{"compound": "Nb2VPt", "space_group": "P42/mmc, No. 131", "method": "SOGGA11", "density of states within about 0.4 eV of the Fermi level [states/eV per atom]": 1.185, "largest spin moment on one atom [μB]": 0.002}
{"compound": "lanthanum zirconium oxide", "space_group": "Fd-3m, No. 227", "system": "Zr-site Fe, site fraction 1/8", "method": "HSE12", "theoretical gap between filled and empty levels [eV]": 1.664, "net spin moment of the cell [μB]": 4, "largest spin moment on one atom [μB]": 3.623}